monoclinic hafnia (P2_1/c), calcium–tungsten defect pair (Ca_Hf–W_Hf), charge +1, spin 1/2, about C1 symmetry, nucleus: O with 2 Hf at 2.09 to 2.22 Å and 1 Ca at 2.27 Å, with the most spin; HSE06 hybrid DFT (remark: this charge is never the stable one); isotropic ¹⁷O hyperfine constant A_iso -43.2 MHz; ¹⁷O anisotropic HFCC A_aniso (A∥ = A_iso + 2A_aniso) -124 MHz; nuclear quadrupole coupling constant of ¹⁷O -15.1 MHz; nuclear quadrupole coupling asymmetry η 0.12; net unpaired spin inside the atomic Voronoi polyhedron 0.844 electrons; local s-channel spin population (PAW-sphere projection) 0.012 electrons